First-principles data

## ordered P2Se0.5S2.5 (P1)
r²SCAN+D3(BJ) results
enthalpy of mixing ΔH_mix from the P21/c end members P2S3 and P2Se3: 2.049 meV/atom

## ordered P2Se1.5S1.5 (P2_1)
PBE0-1/3 results
remark: doubtful: it includes the strain energy of another functional's geometry
enthalpy of mixing ΔH_mix from the P21/c end members P2S3 and P2Se3: 2.074 meV/atom